Computed values

When the Ti–Sr complex (TiHf–SrHf) in o-HfO₂ [Pca2₁] is calculated with HSE06, the metastable (-/2-) CTL above the VBM is 1.10 eV and the metastable (-/2-) CTL below the CBM is 4.99 eV.